[PBE] InAlSbBi (space group R3m), (11-20) surface, 9.2 Å film: surface energy = 0.4 J/m²
[PET-OMAD-S (machine-learned potential)] WMoN2 (space group Pmm2), (110) surface, 7.0 Å film: surface energy = 1.8 J/m²
[LDA] AlCu (space group P-6m2), (11-20) surface, 9.8 Å film: surface energy = 1.5 J/m²
[PET-OMAD-S (machine-learned potential)] TiTaRu4Al2 (space group R-3m, no. 166), (11-20) facet, film 6.4 angstroms in thickness: surface energy = 2.8 J/m²
[PBEsol] Fe2Ni (space group P-3m1, no. 164), (0001) facet, film 7.2 angstroms in thickness: surface energy = 2.6 J/m²
[r2SCAN] FeB-type titanium monosilicide (space group Pnma, no. 62), (001) facet, film 9.9 angstroms in thickness (remark: doubtful: it includes the strain energy of another functional's geometry): surface energy = 2.6 J/m²
[PET-MAD-S 1.6 (machine-learned potential)] TaTi2C3 (space group Immm), (010) surface, 6.6 Å film: surface energy = 1.9 J/m²
[BLYP+D3(BJ)] Ga3As2Sb (space group Imm2, no. 44), (010) facet, film 18.5 angstroms in thickness (remark: doubtful: it includes the strain energy of another functional's geometry): surface energy = 1.0 J/m²
[PET-OMat-S (machine-learned potential)] ordered Sc0.5In0.5N (space group R-3m, no. 166), (11-20) facet, film 4.9 angstroms in thickness: surface energy = 2.1 J/m²
[PBE] W4Re (space group R-3m, no. 166), (0001) facet, film 9.1 angstroms in thickness (remark: doubtful: it includes the strain energy of another functional's geometry): surface energy = 3.6 J/m²
[CHGNet 0.3.0 (machine-learned potential)] Mn2CoNi (space group P4/mmm), (110) surface, 8.1 Å film: surface energy = 1.2 J/m²
[PBE+D4] In2O3 (space group C2/m), (110) surface, 12.7 Å film (remark: doubtful: it includes the strain energy of another functional's geometry): surface energy = 1.5 J/m²